Calculated properties

formula & case & theory & remark & result \\
\hline
a free-standing (110) film of 8 cation layers cut from monoclinic (P21/c) HfO2 & at +1.5% biaxial strain, bare & HSE06 on r²SCAN+rVV10 geometries & not checked against measurements & surface energy γ (mean of both faces, relative to the equally strained crystal) 1.5 J/m2; relative energy (unstrained monoclinic P21/c bulk taken as zero) 457.5 meV per cation; bulk energy difference ΔE (equally strained parent crystal minus unstrained monoclinic P21/c) 11.4 meV per cation; size of the vacuum-level shift from one face to the other 0.00 eV \\
free-standing (010) slab of polar orthorhombic (Pca21) ZrO$_2$ with 6 cation layers & polar axis along c, 2 HF adsorbed on each surface per 27 Å² cell & r²SCAN+rVV10 & not checked against measurements & surface energy γ (mean of both faces, relative to the crystal and free HF at 0 K) -0.8 J/m2; total energy referenced to the bulk monoclinic (P21/c) crystal and isolated HF molecules at T = 0 K -191.5 meV per cation; bulk energy of the parent phase with respect to monoclinic P21/c bulk 34.8 meV per cation; energy of adsorption on the initially bare film, per HF (negative when energetically favoured) -2.430 eV \\
free-standing (001) slab of polar orthorhombic (Pca21) Hf$_{0.5}$Zr$_{0.5}$O$_2$ with 8 cation layers & P$_s$ along c, interleaved Hf and Zr atomic layers, each surface carrying 2 H$_2$O and the positive one donating 1 H⁺ to the negative one, counts per 26 Å² cell & one-shot HSE06 on r²SCAN+rVV10 orbitals and geometries & not checked against measurements & surface energy γ (mean of both faces, relative to the crystal and free H2O at 0 K) -0.1 J/m2; total energy referenced to the bulk monoclinic (P21/c) crystal and isolated H$_2$O molecules at T = 0 K 46.2 meV per cation; bulk energy of the parent phase with respect to monoclinic P21/c bulk 66.7 meV per cation \\